Simulation summary

InGaZnO$_4$ in a low-density amorphous state at 5.24 g/cm³, H atom (neighbours Ga at 1.71 Å (which has 2 O), Ga at 1.77 Å (3 O); nearest O at 2.70 and 2.72 Å) at an O vacancy holding one H (charge 0; as H on metal; the missing O was bonded to 2 Ga and 1 Zn; nearest metals Ga at 1.7 Å, Ga at 1.8 Å, Zn at 3.1 Å, Zn at 3.4 Å and In at 3.8 Å)
functional: LAK on r²SCAN geometries
remark: not checked against measurements; a learned potential made the glass; this form is never the stable one in HSE06
isotropic ¹H hyperfine coupling: 93 MHz
principal ¹H hyperfine value (smallest in size): 89.0 MHz
principal ¹H hyperfine value (middle in size): 92.0 MHz
principal ¹H hyperfine value (largest in size): 98.0 MHz

amorphous In-Ga-Zn oxide (In:Ga:Zn = 1:3:6), H atom (neighbours Zn at 1.70 Å (which has 4 O), In at 2.30 Å (4 O); nearest O at 2.31 and 2.46 Å) at interstitial H (charge 0; as H on metal; nearest metals Zn at 1.7 Å, In at 2.3 Å, Zn at 2.5 Å, Ga at 2.6 Å and Ga at 3.2 Å)
functional: DFT (r2SCAN)
remark: a learned potential made the glass; the structure isn't a minimum in HSE06; this form is never the stable one in HSE06
isotropic ¹H hyperfine coupling: 809 MHz
principal ¹H hyperfine value (smallest in size): 808 MHz
principal ¹H hyperfine value (middle in size): 809 MHz
principal ¹H hyperfine value (largest in size): 811 MHz

non-crystalline In–Ga–Zn oxide with [In]:[Ga]:[Zn] = 5:1:3, H atom (neighbours Zn at 1.79 Å (which has 4 O), In at 1.96 Å (5 O); nearest O at 2.33 and 2.41 Å) with the most spin in its sphere at interstitial H (charge 0; as H on metal; nearest metals Zn at 1.8 Å, In at 2.0 Å, In at 2.7 Å, Zn at 2.9 Å and Zn at 3.6 Å)
functional: LAK on r²SCAN geometries
remark: a learned potential made the glass; the structure isn't a minimum in HSE06; this form is never the stable one in HSE06
isotropic ¹H hyperfine coupling: 709 MHz
principal ¹H hyperfine value (smallest in size): 706 MHz
principal ¹H hyperfine value (middle in size): 707 MHz
principal ¹H hyperfine value (largest in size): 715 MHz

non-crystalline In–Ga–Zn oxide with [In]:[Ga]:[Zn] = 2:1:1, H atom (neighbours Ga at 1.90 Å (which has 5 O); nearest O at 2.36 and 2.55 Å) with the most spin in its sphere at interstitial H (charge 0; as H on metal; nearest metals Ga at 1.9 Å, Zn at 2.6 Å, Ga at 2.7 Å, Ga at 2.8 Å and In at 2.9 Å)
functional: DFT (r2SCAN)
remark: a learned potential made the glass; this form is never the stable one in HSE06
isotropic ¹H hyperfine coupling: 1127 MHz
principal ¹H hyperfine value (smallest in size): 1122 MHz
principal ¹H hyperfine value (middle in size): 1127 MHz
principal ¹H hyperfine value (largest in size): 1133 MHz

amorphous In-Zn oxide (In:Zn = 1:5), H atom (neighbours Zn at 1.71 Å (which has 3 O), Zn at 1.82 Å (4 O), Zn at 2.12 Å (4 O); nearest O at 2.51 and 2.62 Å) at interstitial H (charge 0; as H on metal; nearest metals Zn at 1.7 Å, Zn at 1.8 Å, Zn at 2.1 Å, Zn at 3.0 Å and Zn at 3.1 Å)
functional: LAK on r²SCAN geometries
remark: a learned potential made the glass; the structure isn't a minimum in HSE06; this form is never the stable one in HSE06
isotropic ¹H hyperfine coupling: 427 MHz
principal ¹H hyperfine value (smallest in size): 425 MHz
principal ¹H hyperfine value (middle in size): 427 MHz
principal ¹H hyperfine value (largest in size): 430 MHz

indium gallium oxide (amorphous, 1 In per 5 Ga), H atom (neighbours Ga at 1.75 Å (which has 3 O); nearest O at 2.58 and 2.80 Å; H at 0.936 Å) at an O vacancy holding two H (charge +1; as H2; the missing O was bonded to 1 In and 2 Ga; nearest metals Ga at 1.9 Å, Ga at 2.2 Å, In at 2.4 Å, Ga at 3.3 Å and Ga at 3.6 Å)
functional: HSE06 on r²SCAN geometries
remark: not checked against measurements; a learned potential made the glass; this form is never the stable one in HSE06
isotropic ¹H hyperfine coupling: 180 MHz
principal ¹H hyperfine value (smallest in size): 161 MHz
principal ¹H hyperfine value (middle in size): 161 MHz
principal ¹H hyperfine value (largest in size): 219 MHz

gallium zinc oxide (amorphous, 2 Ga per 1 Zn), H that isn't a hydroxyl's at an O vacancy holding one H (charge 0; with one electron trapped on metals)
functional: HSE06 on r²SCAN geometries
remark: not checked against measurements; a learned potential made the glass; such forms are almost never the stable ones; some sites may ionize in a larger cell
isotropic ¹H hyperfine coupling (mean over 14 sites): 47 MHz
isotropic ¹H hyperfine coupling (lowest of 14 sites): 1 MHz
isotropic ¹H hyperfine coupling (highest of 14 sites): 138 MHz
scatter (1σ) of the isotropic ¹H hyperfine coupling (over 14 sites): 50 MHz
isotropic ¹H hyperfine coupling (mean over the 6 sites where it's bonded to 2 Ga): 75 MHz
isotropic ¹H hyperfine coupling (mean over the 7 sites where it's bonded to 1 Ga and 1 Zn): 24 MHz

amorphous Ga-Zn oxide (Ga:Zn = 1:1), H that isn't a hydroxyl's at an O vacancy holding one H (charge 0; with one electron trapped on metals)
functional: DFT (r2SCAN)
remark: not checked against measurements; a learned potential made the glass; such forms are almost never the stable ones; some sites may ionize in a larger cell
isotropic ¹H hyperfine coupling (mean over the 5 sites where it's bonded to 2 Zn): 30 MHz

amorphous In-Zn oxide (In:Zn = 1:3), H atom (neighbours Zn at 1.73 Å (which has 4 O), Zn at 2.13 Å (5 O); nearest O at 2.12 and 2.66 Å) with the most spin in its sphere at interstitial H (charge 0; as H on metal; nearest metals Zn at 1.7 Å, Zn at 2.1 Å, Zn at 2.8 Å, Zn at 3.0 Å and Zn at 3.1 Å)
functional: DFT (r2SCAN)
remark: a learned potential made the glass; the structure isn't a minimum in HSE06; this form is never the stable one in HSE06
isotropic ¹H hyperfine coupling: 877 MHz
principal ¹H hyperfine value (smallest in size): 875 MHz
principal ¹H hyperfine value (middle in size): 877 MHz
principal ¹H hyperfine value (largest in size): 878 MHz

amorphous In-Ga-Zn oxide (In:Ga:Zn = 3:1:1), H atom (neighbours In at 1.79 Å (which has 4 O), In at 2.29 Å (3 O); nearest O at 2.71 and 2.71 Å) at an O vacancy holding one H (charge 0; as H on metal; the missing O was bonded to 4 In; nearest metals In at 2.1 Å, In at 2.1 Å, In at 2.6 Å, In at 2.6 Å and In at 2.9 Å)
functional: DFT (r2SCAN)
remark: not checked against measurements; a learned potential made the glass; it may ionize in a larger cell; this form is never the stable one in HSE06
isotropic ¹H hyperfine coupling: 34.7 MHz
principal ¹H hyperfine value (smallest in size): 30.0 MHz
principal ¹H hyperfine value (middle in size): 30.4 MHz
principal ¹H hyperfine value (largest in size): 43.7 MHz

amorphous In2O3, H atom (neighbours In at 1.86 Å (which has 5 O), In at 1.93 Å (5 O); nearest O at 2.47 and 2.51 Å) at an O vacancy holding one H (charge 0; as H on metal; the missing O was bonded to 3 In; nearest metals In at 1.6 Å, In at 2.1 Å, In at 2.4 Å, In at 3.1 Å and In at 3.8 Å)
functional: DFT (r2SCAN)
remark: not checked against measurements; a learned potential made the glass; this form is never the stable one in HSE06
isotropic ¹H hyperfine coupling: 12.6 MHz
principal ¹H hyperfine value (smallest in size): 11.6 MHz
principal ¹H hyperfine value (middle in size): 11.9 MHz
principal ¹H hyperfine value (largest in size): 14.2 MHz

non-crystalline In–Ga–Zn oxide with [In]:[Ga]:[Zn] = 1:1:4, H atom (neighbours Zn at 1.83 Å (which has 4 O), Zn at 2.09 Å (4 O); nearest O at 2.21 and 2.30 Å) with the most spin in its sphere at interstitial H (charge 0; as H on metal; nearest metals Zn at 1.8 Å, Zn at 2.1 Å, Ga at 2.4 Å, Zn at 2.4 Å and Zn at 2.9 Å)
functional: DFT (r2SCAN)
remark: a learned potential made the glass; this form is never the stable one in HSE06
isotropic ¹H hyperfine coupling: 981 MHz
principal ¹H hyperfine value (smallest in size): 977 MHz
principal ¹H hyperfine value (middle in size): 983 MHz
principal ¹H hyperfine value (largest in size): 984 MHz

non-crystalline In–Ga–Zn oxide with [In]:[Ga]:[Zn] = 1:4:1, H atom (neighbours Ga at 2.20 Å (which has 3 O); nearest O at 2.68 and 2.76 Å; H at 0.771 Å) at an O vacancy holding two H (charge +1; as H2; the missing O was bonded to 3 Ga; nearest metals Ga at 1.9 Å, Ga at 2.4 Å, Ga at 2.8 Å, Ga at 3.0 Å and Ga at 3.2 Å)
functional: HSE06 on r²SCAN geometries
remark: not checked against measurements; a learned potential made the glass; this form is never the stable one in HSE06
isotropic ¹H hyperfine coupling: -50 MHz
principal ¹H hyperfine value (smallest in size): -2.9 MHz
principal ¹H hyperfine value (middle in size): -73.3 MHz
principal ¹H hyperfine value (largest in size): -73.8 MHz

non-crystalline In–Ga–Zn oxide with [In]:[Ga]:[Zn] = 5:1:6, H atom (neighbours Zn at 1.72 Å (which has 3 O), Zn at 1.79 Å (3 O); nearest O at 2.58 and 2.65 Å) with the most spin in its sphere at interstitial H (charge 0; as H on metal; nearest metals Zn at 1.7 Å, Zn at 1.8 Å, Ga at 2.9 Å, In at 3.0 Å and Zn at 3.1 Å)
functional: HSE06 on r²SCAN geometries
remark: a learned potential made the glass; the structure isn't a minimum in HSE06; this form is never the stable one in HSE06
isotropic ¹H hyperfine coupling: 707 MHz
principal ¹H hyperfine value (smallest in size): 705 MHz
principal ¹H hyperfine value (middle in size): 707 MHz
principal ¹H hyperfine value (largest in size): 709 MHz

indium zinc oxide (amorphous, 5 In per 1 Zn), H atom (neighbours In at 1.87 Å (which has 4 O), In at 2.11 Å (5 O), In at 2.19 Å (5 O); nearest O at 2.54 and 2.57 Å) at an O vacancy holding two H (charge +1; as two H on metals; the missing O was bonded to 3 In; nearest metals In at 2.1 Å, In at 2.1 Å, In at 2.2 Å, Zn at 3.3 Å and Zn at 3.4 Å)
functional: LAK on r²SCAN geometries
remark: a learned potential made the glass; the structure isn't a minimum in HSE06; this form is never the stable one in HSE06
isotropic ¹H hyperfine coupling: 6.2 MHz
principal ¹H hyperfine value (smallest in size): 4.0 MHz
principal ¹H hyperfine value (middle in size): 5.1 MHz
principal ¹H hyperfine value (largest in size): 9.6 MHz

amorphous In-Ga-Zn oxide (In:Ga:Zn = 1:3:2), H atom (neighbours Ga at 1.55 Å (which has 3 O); nearest O at 2.48 and 2.49 Å) at an O vacancy holding one H (charge 0; as H on metal; the missing O was bonded to 2 Ga and 1 Zn; nearest metals Zn at 1.4 Å, Ga at 1.9 Å, Ga at 2.3 Å, Zn at 3.1 Å and Zn at 3.7 Å)
functional: LAK on r²SCAN geometries
remark: not checked against measurements; a learned potential made the glass; this form is never the stable one in HSE06
isotropic ¹H hyperfine coupling: 1.2 MHz
principal ¹H hyperfine value (smallest in size): 0.3 MHz
principal ¹H hyperfine value (middle in size): 0.4 MHz
principal ¹H hyperfine value (largest in size): 2.8 MHz